DFT results

Ag3Al (P4/mmm), neutral Ag vacancy (site 3 of 4), 32-atom cell; DFT (r2SCAN); density of states within about 0.4 eV of the Fermi level 0.270 states/eV per atom